- double perovskite Sr₂YIrO₆ (space group No. 14): r2SCAN volume 14 Å³/atom
- Sc₄Zr₂Tc₃Al₃ (space group No. 164): r2SCAN volume 18 Å³/atom